First-principles data

formula & space group & theory & result \\
\hline
orthorhombic Ga2Te5 & Cmc21, no. 36 & HSE & calculated layer band gap 1.53 eV \\
triclinic F12NiTa2 & P-1, no. 2 & HSE & calculated layer band gap 6.39 eV \\
monoclinic PtRhSe4 & P2/m, no. 10 & r2SCAN+rVV10 & calculated layer band gap 0.00 eV \\
triclinic PSe3TeY & P-1, no. 2 & HSE & calculated layer band gap 1.60 eV \\
rhombohedral As3BaSn3 & R-3, no. 148 & r2SCAN+rVV10 & calculated layer band gap 0.00 eV \\
monoclinic PtS4Ti & C2/m, no. 12 & HSE & calculated layer band gap 1.32 eV \\
Li(NH3)Cl & Cmc21 & HSE & calculated layer band gap 5.65 eV \\
trigonal FNNi & P-3m1, no. 164 & r2SCAN+rVV10 & calculated layer band gap 0.50 eV; calculated layer least direct gap within one spin 0.75 eV \\